- cubic CoNiAs (F-43m, #216): DFT (LDA) (remark: doubtful: it includes the strain energy of another functional's geometry) energy relative to the P-62m structure 5.49 meV/atom
- LiNi5 (R32): RPA@PBEsol (remark: doubtful: it includes the strain energy of another functional's geometry) energy relative to the P-62m structure -6.57 meV/atom
- hexagonal BaSb (P63/mmc, #194): PBEsol+D3(BJ) (remark: doubtful: it includes the strain energy of another functional's geometry) energy relative to the P-62m structure 345.1 meV/atom
- orthorhombic GdRhGa (Cmcm, #63): DFT (r2SCAN) (remark: doubtful: it includes the strain energy of another functional's geometry) energy relative to the P-62m structure 13.41 meV/atom
- orthorhombic HfRuGe (Ima2, #46): r2SCAN+SOC (remark: doubtful: it includes the strain energy of another functional's geometry) energy relative to the P-62m structure -16.05 meV/atom
- Ca2In (Cmcm): MACE-MPA-0 (machine-learned potential) (remark: doubtful: it relaxed to a cell whose proportions differ from the given one's by over 8%) energy relative to the P-62m structure 50.75 meV/atom
- hexagonal MgYPd (P63/mmc, #194): PET-OMat-S (machine-learned potential) energy relative to the P-62m structure 91.67 meV/atom